compound & system & method & remark & lower limit of log10 of the uptake-rate ratio Ru(0001)/SiOCH at 250 °C & lower limit of log10 of the uptake-rate ratio Ru(0001)/SiOCH at 350 °C & upper bound on log10 of the uptake-rate ratio, Ru(0001) to SiOCH, at 250 °C & upper bound on log10 of the uptake-rate ratio, Ru(0001) to SiOCH, at 350 °C \\
\hline
bare Ru(0001) versus methylated amorphous SiO2 (a model of SiOCH), with 2.8 Si-CH3 and 1.4 OH per nm² & initial uptake of tricarbonyl(trimethylenemethane)ruthenium after the inhibitor 3-hexyne (100 Pa; a full layer wherever it stays), precursor at 10 Pa & transition-state theory on r²SCAN+rVV10 (no better than guessing on published processes) & this method missed its lab check on sticking probabilities; first steps on ideal surfaces, not a film's selectivity; one patch of a glass that a learned potential made; the limits are for a further step that takes 1 s or no time; the slab may have a lower form; this approach missed its lab check on selectivity; uptake on Ru(0001) is rough; uptake on SiOCH may be too low & -9.1 & -7.7 & -7.7 & -4.4 \\